First-principles data

At the DFT-PBEsol level, InCuSn8 in C222 shows a DOS near EF (about ±0.2 eV) of 0.485 states/eV per atom.

At the DFT-PBEsol level, NaCl-type erbium monophosphide (+2.4% biaxial strain in the (110) plane) (remark: not the ground state; doubtful) shows a DOS near EF (about ±0.2 eV) of 2.954 states/eV per atom, a mean Fermi velocity ⟨vF⟩ of 0.813 10⁵ m/s and a strain energy per atom of -22.98 meV atom⁻¹.

According to r2SCAN+D3(BJ)-ATM, C1 N1 Si2 Ti4 in No. 164 has a DOS near EF (about ±0.2 eV) of 0.368 states/eV per atom.

At the DFT-r2SCAN level, Al1 F3 Nb1 in No. 221 shows a DOS near EF (about ±0.2 eV) of 1.303 states/eV per atom.

At the HSE12 level, NbCu3Al in Cmcm (+0.75% uniaxial strain along [001]) shows a DOS near EF (about ±0.2 eV) of 0.302 states/eV per atom.

At the DFT-HSE06 level, Cu3 Ir1 Y2 in No. 166 shows a DOS near EF (about ±0.2 eV) of 0.457 states/eV per atom.

According to SCAN, Al3 Pt1 Ru2 in No. 123 (at 5 GPa) has a DOS near EF (about ±0.2 eV) of 0.433 states/eV per atom.

At the DFT (LDA) level, Co1 La1 Sn1 in No. 129 shows a DOS near EF (about ±0.2 eV) of 0.803 states/eV per atom, a spin polarization around the Fermi energy of 2.56 %, an isotropic shear modulus μ (Hill approximation) of 20.26 GPa, an E_VRH of 55.68 GPa, a C11 of 124.9 GPa and a C12 of 62.31 GPa.

At the DFT-r2SCAN level, Cu1 Np1 O1 Sb1 in No. 129 (+5.4% shear strain between [110] and [001]) shows a DOS near EF (about ±0.2 eV) of 0.742 states/eV per atom, a spin polarization around the Fermi energy of 73.71 % and a maximum local spin moment of 3.465 μ_B.

According to DFT-r2SCAN, C1 Si7 in No. 115 (-1.5% uniaxial strain along [110]) has a DOS near EF (about ±0.2 eV) of 0.026 states/eV per atom, a strain energy per atom of 1.937 meV atom⁻¹ and a tension-positive uniaxial stress of -2.330 GPa.

At the r2SCAN-L level, Ni2 Sc3 Zn1 in No. 123 shows a DOS near EF (about ±0.2 eV) of 0.675 states/eV per atom.

According to HSE12s, As1 Lu4 Te3 in No. 65 has a DOS near EF (about ±0.2 eV) of 0.343 states/eV per atom.

At the DFT-HSE06 level, CaZn in Pm-3m shows a DOS near EF (about ±0.2 eV) of 0.611 states/eV per atom, a mean Fermi velocity ⟨vF⟩ of 7.434 10⁵ m/s, an isotropic shear modulus μ (Hill approximation) of 23.44 GPa, an E_VRH of 56.47 GPa, a C11 of 52.84 GPa and a C12 of 21.41 GPa.

According to SG4, C3 Si1 Ta3 V1 in No. 160 has a DOS near EF (about ±0.2 eV) of 0.535 states/eV per atom.

At the DFT-HSE06 level, ordered Sc2Cd0.5Zn0.5Cu in No. 166 (-0.75% biaxial strain in the (0001) plane) shows a DOS near EF (about ±0.2 eV) of 0.568 states/eV per atom, a strain energy per atom of 1.171 meV atom⁻¹ and a mean in-plane stress σ∥ (positive = tensile) of -1.401 GPa.

At the DFT-r2SCAN level, Ag1 Al4 Cu2 Ir1 in No. 156 (+0.8% uniaxial strain along [0001]) shows a DOS near EF (about ±0.2 eV) of 0.220 states/eV per atom, a strain energy per atom of 0.718 meV atom⁻¹ and a tension-positive uniaxial stress of 1.892 GPa.